DFT results

Formula  Case  Method  Remark  D(0 K) [eV]
the gas-phase dissociation SnH2(SiH3)⁻ → SnH2⁻ + SiH3  -  ωB97M-V//ωB97X-D3(BJ)  not checked against measurements  2.76
RuO<sub>2</sub>F⁻ + O dissociation channel of isolated RuO<sub>3</sub>F⁻  -  ωB97M-V//ωB97X-D3(BJ)  not checked against measurements; unsure, as CCSD(T) disagrees  3.36
gas-phase dissociation SnCl4(py)⁻ → SnCl3(py)⁻ (as loosely held pieces) + Cl  py: pyridine  ωB97M-V//ωB97X-D3(BJ)  not checked against measurements  1.79
the gas-phase dissociation RhMeF⁺ → RhF + CH3⁺  -  ωB97M-V//ωB97X-D3(BJ)  not checked against measurements  2.88
gas-phase dissociation TiCp2Me⁻ → TiCpMe⁻ + Cp  -  ωB97M-V//ωB97X-D3(BJ)  not checked against measurements; a ground state's spin is unsure  4.14
the gas-phase dissociation Mo(NtBu)2⁺ → Mo(NtBu) + NtBu⁺ (rearranged)  -  ωB97M-V//ωB97X-D3(BJ)  not checked against measurements; a ground state's spin is unsure  4.30
dissociation of gaseous InF(OH)⁺ into In(OH) and F⁺  -  ωB97M-V//ωB97X-D3(BJ)  not checked against measurements  11.96
gas-phase dissociation InCl2(StBu)⁻ → InCl(StBu)⁻ + Cl  -  ωB97M-V//ωB97X-D3(BJ)  not checked against measurements  2.96